[GGA-PBEsol] orthorhombic La₂Co₅PtAl₄ [Cmmm, No. 65] (remark: doubtful: the cell and its end members may not have kept one structure): mixing energy relative to LaPt₃Al₂ and LaCo₃Al₂ in the P6/mmm structure = -16.73 meV/atom